DFT results

formula & symmetry & theory & result \\
\hline
trirutile LiFe$_{2}$F$_{6}$ & P4$_{2}$nm & r2SCAN+U & single-axis rms displacement u$_{rms}$ (Li, 298 K) 0.126 angstrom; single-axis rms displacement u$_{rms}$ (Fe, 298 K) 0.083 angstrom; single-axis rms displacement u$_{rms}$ (F, 298 K) 0.108 angstrom \\
CsCuS & Cmcm & r2SCAN+rVV10 & single-axis rms displacement u$_{rms}$ (Cs, 298 K) 0.172 angstrom; single-axis rms displacement u$_{rms}$ (Cu, 298 K) 0.153 angstrom; single-axis rms displacement u$_{rms}$ (S, 298 K) 0.168 angstrom \\
ZnFeAlO4 & Imma & r2SCAN+U & single-axis rms displacement u$_{rms}$ (Zn, 298 K) 0.069 angstrom; single-axis rms displacement u$_{rms}$ (Fe, 298 K) 0.063 angstrom; single-axis rms displacement u$_{rms}$ (Al, 298 K) 0.061 angstrom; single-axis rms displacement u$_{rms}$ (O, 298 K) 0.066 angstrom \\
In6Se3S2 & R-3m & r2SCAN+rVV10 & single-axis rms displacement u$_{rms}$ (In, 298 K) 0.136 angstrom; single-axis rms displacement u$_{rms}$ (Se, 298 K) 0.109 angstrom; single-axis rms displacement u$_{rms}$ (S, 298 K) 0.127 angstrom \\
CuZnCr$_{4}$S$_{8}$ & F$\bar{4}$3m & r²SCAN & single-axis rms displacement u$_{rms}$ (Cu, 298 K) 0.094 angstrom; single-axis rms displacement u$_{rms}$ (Zn, 298 K) 0.091 angstrom; single-axis rms displacement u$_{rms}$ (Cr, 298 K) 0.080 angstrom; single-axis rms displacement u$_{rms}$ (S, 298 K) 0.081 angstrom \\
TlSbTeSe & R3m & r2SCAN+rVV10 & single-axis rms displacement u$_{rms}$ (Tl, 298 K) 0.152 angstrom; single-axis rms displacement u$_{rms}$ (Sb, 298 K) 0.142 angstrom; single-axis rms displacement u$_{rms}$ (Te, 298 K) 0.108 angstrom; single-axis rms displacement u$_{rms}$ (Se, 298 K) 0.122 angstrom \\
LiAlCl$_{4}$ (lithium aluminum chloride) & P2$_{1}$/c & r²SCAN & single-axis rms displacement u$_{rms}$ (Li, 298 K) 0.221 angstrom; single-axis rms displacement u$_{rms}$ (Al, 298 K) 0.160 angstrom; single-axis rms displacement u$_{rms}$ (Cl, 298 K) 0.188 angstrom \\
CaPdF$_{4}$ & I4/mcm & r²SCAN & single-axis rms displacement u$_{rms}$ (Ca, 298 K) 0.086 angstrom; single-axis rms displacement u$_{rms}$ (Pd, 298 K) 0.078 angstrom; single-axis rms displacement u$_{rms}$ (F, 298 K) 0.103 angstrom \\
FrCaH$_{3}$ & Pm$\bar{3}$m & r²SCAN & single-axis rms displacement u$_{rms}$ (Fr, 298 K) 0.127 angstrom; single-axis rms displacement u$_{rms}$ (Ca, 298 K) 0.108 angstrom; single-axis rms displacement u$_{rms}$ (H, 298 K) 0.183 angstrom \\
monoclinic barium orthotitanate & - & r²SCAN & single-axis rms displacement u$_{rms}$ (Ba, 298 K) 0.097 angstrom; single-axis rms displacement u$_{rms}$ (Ti, 298 K) 0.079 angstrom; single-axis rms displacement u$_{rms}$ (O, 298 K) 0.121 angstrom \\
Rb2SnCl6 & Fm-3m & r2SCAN+rVV10 & single-axis rms displacement u$_{rms}$ (Rb, 298 K) 0.173 angstrom; single-axis rms displacement u$_{rms}$ (Sn, 298 K) 0.124 angstrom; single-axis rms displacement u$_{rms}$ (Cl, 298 K) 0.166 angstrom \\
CsV(SO4)2 & P-3 & r2SCAN+U & single-axis rms displacement u$_{rms}$ (Cs, 298 K) 0.150 angstrom; single-axis rms displacement u$_{rms}$ (V, 298 K) 0.093 angstrom; single-axis rms displacement u$_{rms}$ (S, 298 K) 0.095 angstrom; single-axis rms displacement u$_{rms}$ (O, 298 K) 0.122 angstrom \\
Rb$_{3}$CrCl$_{6}$ & R$\bar{3}$c & r2SCAN+U+rVV10 & single-axis rms displacement u$_{rms}$ (Rb, 298 K) 0.161 angstrom; single-axis rms displacement u$_{rms}$ (Cr, 298 K) 0.121 angstrom; single-axis rms displacement u$_{rms}$ (Cl, 298 K) 0.151 angstrom \\
orthorhombic GdVO$_{3}$ & - & r2SCAN+U & single-axis rms displacement u$_{rms}$ (Gd, 298 K) 0.066 angstrom; single-axis rms displacement u$_{rms}$ (V, 298 K) 0.057 angstrom; single-axis rms displacement u$_{rms}$ (O, 298 K) 0.073 angstrom \\
AgHgF$_{4}$ & I4/mcm & r²SCAN & single-axis rms displacement u$_{rms}$ (Ag, 298 K) 0.098 angstrom; single-axis rms displacement u$_{rms}$ (Hg, 298 K) 0.092 angstrom; single-axis rms displacement u$_{rms}$ (F, 298 K) 0.126 angstrom \\
Ac4O2S3F2 & P-3m1 & r²SCAN & single-axis rms displacement u$_{rms}$ (Ac, 298 K) 0.073 angstrom; single-axis rms displacement u$_{rms}$ (O, 298 K) 0.088 angstrom; single-axis rms displacement u$_{rms}$ (S, 298 K) 0.089 angstrom; single-axis rms displacement u$_{rms}$ (F, 298 K) 0.103 angstrom \\
Nb4NiSi & P4/mcc & r²SCAN & single-axis rms displacement u$_{rms}$ (Nb, 298 K) 0.063 angstrom; single-axis rms displacement u$_{rms}$ (Ni, 298 K) 0.061 angstrom; single-axis rms displacement u$_{rms}$ (Si, 298 K) 0.063 angstrom \\
Tb$_{3}$ReO$_{7}$ & Amm2 & r²SCAN & single-axis rms displacement u$_{rms}$ (Tb, 298 K) 0.069 angstrom; single-axis rms displacement u$_{rms}$ (Re, 298 K) 0.057 angstrom; single-axis rms displacement u$_{rms}$ (O, 298 K) 0.090 angstrom \\
MgMo2O5 & Cmcm & r2SCAN+U & single-axis rms displacement u$_{rms}$ (Mg, 298 K) 0.077 angstrom; single-axis rms displacement u$_{rms}$ (Mo, 298 K) 0.060 angstrom; single-axis rms displacement u$_{rms}$ (O, 298 K) 0.087 angstrom \\
Li$_{4}$SrP$_{2}$ & R$\bar{3}$m & r²SCAN & single-axis rms displacement u$_{rms}$ (Li, 298 K) 0.127 angstrom; single-axis rms displacement u$_{rms}$ (Sr, 298 K) 0.098 angstrom; single-axis rms displacement u$_{rms}$ (P, 298 K) 0.090 angstrom \\
Sr$_{2}$GaSiP & P2$_{1}$/m & r2SCAN+rVV10 & single-axis rms displacement u$_{rms}$ (Sr, 298 K) 0.112 angstrom; single-axis rms displacement u$_{rms}$ (Ga, 298 K) 0.103 angstrom; single-axis rms displacement u$_{rms}$ (Si, 298 K) 0.109 angstrom; single-axis rms displacement u$_{rms}$ (P, 298 K) 0.102 angstrom \\
MnThSe3 & Cmcm & r²SCAN & single-axis rms displacement u$_{rms}$ (Mn, 298 K) 0.135 angstrom; single-axis rms displacement u$_{rms}$ (Th, 298 K) 0.088 angstrom; single-axis rms displacement u$_{rms}$ (Se, 298 K) 0.091 angstrom \\
Er$_{2}$Y$_{5}$Pd$_{2}$Te$_{2}$ & Imm2 & r²SCAN & single-axis rms displacement u$_{rms}$ (Er, 298 K) 0.103 angstrom; single-axis rms displacement u$_{rms}$ (Y, 298 K) 0.096 angstrom; single-axis rms displacement u$_{rms}$ (Pd, 298 K) 0.120 angstrom; single-axis rms displacement u$_{rms}$ (Te, 298 K) 0.091 angstrom \\
BaCuAs & P6$_{3}$/mmc & r2SCAN+rVV10 & single-axis rms displacement u$_{rms}$ (Ba, 298 K) 0.095 angstrom; single-axis rms displacement u$_{rms}$ (Cu, 298 K) 0.101 angstrom; single-axis rms displacement u$_{rms}$ (As, 298 K) 0.089 angstrom \\
HoCrTeO6 & P-31c & r2SCAN+U & single-axis rms displacement u$_{rms}$ (Ho, 298 K) 0.065 angstrom; single-axis rms displacement u$_{rms}$ (Cr, 298 K) 0.058 angstrom; single-axis rms displacement u$_{rms}$ (Te, 298 K) 0.053 angstrom; single-axis rms displacement u$_{rms}$ (O, 298 K) 0.074 angstrom \\
InS (indium monosulfide) & Pnnm & r²SCAN & single-axis rms displacement u$_{rms}$ (In, 298 K) 0.117 angstrom; single-axis rms displacement u$_{rms}$ (S, 298 K) 0.112 angstrom \\
Nb$_{5}$Ga$_{3}$ & I4/mcm & r²SCAN & single-axis rms displacement u$_{rms}$ (Nb, 298 K) 0.065 angstrom; single-axis rms displacement u$_{rms}$ (Ga, 298 K) 0.071 angstrom \\
Sr$_{6}$Sc$_{2}$Al$_{4}$O$_{15}$ & C2 & r²SCAN & single-axis rms displacement u$_{rms}$ (Sr, 298 K) 0.087 angstrom; single-axis rms displacement u$_{rms}$ (Sc, 298 K) 0.066 angstrom; single-axis rms displacement u$_{rms}$ (Al, 298 K) 0.063 angstrom; single-axis rms displacement u$_{rms}$ (O, 298 K) 0.093 angstrom \\
CrTi$_{6}$O$_{12}$ & P$\bar{1}$ & r2SCAN+U & single-axis rms displacement u$_{rms}$ (Cr, 298 K) 0.056 angstrom; single-axis rms displacement u$_{rms}$ (Ti, 298 K) 0.066 angstrom; single-axis rms displacement u$_{rms}$ (O, 298 K) 0.075 angstrom \\
CdI2-type cobalt dibromide & - & r2SCAN+U+rVV10 & single-axis rms displacement u$_{rms}$ (Co, 298 K) 0.123 angstrom; single-axis rms displacement u$_{rms}$ (Br, 298 K) 0.118 angstrom \\
Sc$_{3}$C$_{4}$ & P4/mnc & r²SCAN & single-axis rms displacement u$_{rms}$ (Sc, 298 K) 0.064 angstrom; single-axis rms displacement u$_{rms}$ (C, 298 K) 0.076 angstrom \\
SrVTeO6 & P-31c & r²SCAN & single-axis rms displacement u$_{rms}$ (Sr, 298 K) 0.093 angstrom; single-axis rms displacement u$_{rms}$ (V, 298 K) 0.080 angstrom; single-axis rms displacement u$_{rms}$ (Te, 298 K) 0.074 angstrom; single-axis rms displacement u$_{rms}$ (O, 298 K) 0.094 angstrom \\